Computed values

- triclinic PdPtNi$_{2}$Si$_{4}$ (No. 1): HSE06 density of states within about 0.4 eV of the Fermi energy 0.237 states/eV per atom
- Al3Se2S (C2/m), C2/m order: HSE06 density of states within about 0.4 eV of the Fermi energy 0.336 states/eV per atom
- orthorhombic Ag$_{3}$BiO$_{4}$ (No. 38): AM05 density of states within about 0.4 eV of the Fermi energy 0.556 states/eV per atom
- orthorhombic MnRu$_{8}$Pt$_{2}$Pd (No. 38), constrained to the MnFe$_{8}$Pt$_{2}$Pd lattice: PBEsol density of states within about 0.4 eV of the Fermi energy 0.968 states/eV per atom, spin polarisation in the vicinity of the Fermi level 1.51 %, largest single-site spin moment (m$_{max}$) 1.954 μB
- tetragonal Co$_{9}$B$_{2}$Ge$_{4}$ (No. 121), uniaxial strain ε = +4.5% along [001]: r²SCAN density of states within about 0.4 eV of the Fermi energy 0.614 states/eV per atom, spin polarisation in the vicinity of the Fermi level -35.48 %, largest single-site spin moment (m$_{max}$) 0.982 μB, E$_{strain}$ 14.28 meV/atom, applied uniaxial stress (σ > 0 for tension) 8.993 GPa
- rhombohedral BaPd$_{4}$O$_{8}$ (No. 166), constrained to the BaNi$_{4}$O$_{8}$ lattice: r²SCAN (remark: doubtful: the cells may differ in a second way, such as a distortion that only some of them made, so their differences needn't come from the stated change) density of states within about 0.4 eV of the Fermi energy 0.604 states/eV per atom
- orthorhombic Ir$_{5}$Co (No. 38), collinear uudd ordering: AM05 density of states within about 0.4 eV of the Fermi energy 1.282 states/eV per atom, largest single-site spin moment (m$_{max}$) 1.048 μB
- monoclinic Mo$_{2}$Re$_{2}$S$_{7}$Te (No. 6): r2SCAN+D3(BJ) density of states within about 0.4 eV of the Fermi energy 0.489 states/eV per atom, G$_{H}$ 33.26 GPa, polycrystalline Young's modulus (Hill) 81.41 GPa, VRH Poisson's ratio 0.224
- monoclinic La$_{6}$As$_{2}$SbBi$_{3}$ (No. 12), biaxial ε$_{∥}$ = -2%, (010) plane: PBEsol density of states within about 0.4 eV of the Fermi energy 0.233 states/eV per atom, E$_{strain}$ 9.407 meV/atom, average in-plane stress (tensile positive) -2.365 GPa
- tetragonal La$_{2}$CoIn$_{8}$ (No. 123): r2SCAN+rVV10 density of states within about 0.4 eV of the Fermi energy 0.448 states/eV per atom
- orthorhombic Hg$_{2}$Sn$_{2}$AsSb$_{3}$ (No. 42): PBEsol+D3(BJ) density of states within about 0.4 eV of the Fermi energy 0.198 states/eV per atom
- Mo3VSe8 (P-6m2): rev-vdW-DF2 density of states within about 0.4 eV of the Fermi energy 0.206 states/eV per atom, spin polarisation in the vicinity of the Fermi level -12.19 %, largest single-site spin moment (m$_{max}$) 0.813 μB
- trigonal PdNi$_{6}$Ag$_{2}$In$_{3}$ (No. 156), constrained to the PdNi$_{6}$Cu$_{2}$In$_{3}$ lattice: r²SCAN density of states within about 0.4 eV of the Fermi energy 0.684 states/eV per atom
- monoclinic NiSi$_{2}$P$_{3}$ (No. 8), ordered variant in Cm: HSE06 density of states within about 0.4 eV of the Fermi energy 0.198 states/eV per atom
- rhombohedral Sc$_{6}$TaO$_{12}$ (No. 148): PBEsol density of states within about 0.4 eV of the Fermi energy 0.580 states/eV per atom
- orthorhombic TaFeN$_{4}$ (No. 18), constrained to the FeRuN$_{4}$ lattice: OFR2 density of states within about 0.4 eV of the Fermi energy 0.456 states/eV per atom
- trigonal Fe$_{9}$Al$_{2}$Zn (No. 164): HSE06 density of states within about 0.4 eV of the Fermi energy 0.454 states/eV per atom, spin polarisation in the vicinity of the Fermi level -47.24 %, largest single-site spin moment (m$_{max}$) 3.087 μB
- tetragonal CaCrNiAs$_{2}$ (No. 119), magnetic moments in a 120° spiral: LDA density of states within about 0.4 eV of the Fermi energy 0.727 states/eV per atom, largest single-site spin moment (m$_{max}$) 0.032 μB
- BaCoC2O6 (R-3m), no spin: HSE06 density of states within about 0.4 eV of the Fermi energy 0.211 states/eV per atom
- monoclinic Mo$_{16}$AgAu (No. 12), uniaxial strain ε = -0.8% along [100]: HSE12 density of states within about 0.4 eV of the Fermi energy 0.594 states/eV per atom
- tetragonal Ta$_{4}$Ru$_{2}$NiAl$_{9}$ (No. 99): optB86b-vdW density of states within about 0.4 eV of the Fermi energy 0.680 states/eV per atom
- tetragonal Ta$_{8}$SeS$_{3}$ (No. 107), under 3 GPa pressure: LDA density of states within about 0.4 eV of the Fermi energy 0.505 states/eV per atom
- Nb3W6Ta2Mo (Immm): optB86b-vdW density of states within about 0.4 eV of the Fermi energy 0.585 states/eV per atom
- rhombohedral CaLaIr$_{3}$Rh (No. 166): SG4 density of states within about 0.4 eV of the Fermi energy 0.812 states/eV per atom